Crystal	Case	Method	Remark	Electron affinity [eV]
MoTeSe	2D slab	rev-vdW-DF2	-	3.8
ordered GaSe₀.₅S₀.₅	2D slab	LDA	doubtful	3.9
ordered MoSe₀.₅S₁.₅	2D slab, +1.6% biaxial strain in its plane	PW91	-	4.5
ScTeCl	2D slab, +2% uniaxial strain along a shortest lattice vector, other dimensions held	PW91	-	4.9
MnBiSbTe₄	2D slab	HSE06	-	3.9
GeSb₂Se₂Te₂	2D slab	PBE	doubtful	4.6
WSeTe	sheet, -0.5% uniaxial strain along a shortest lattice vector	HSE06@PBE	-	3.1
Sb₂Te₃	2D slab	HSE06	-	4.1